When Cr$_{2}$Mn$_{3}$(112) surface (I4/mmm, tetragonal) is calculated with r2SCAN+rVV10, the surface energy is 2.2 J/m2.